the reaction HCHO* → CH2* + O* on Rh(100) was studied in rev-vdW-DF2, where its r(C···O) of the scissile bond in the transition structure equals 2.12 angstrom, its ν$_{imag}$ of the transition state (magnitude, slab frozen) equals 354 cm-1, its q$_{Bader}$(ads) at the TS equals -0.77 e and its ZPE correction to the forward barrier equals -0.09 eV.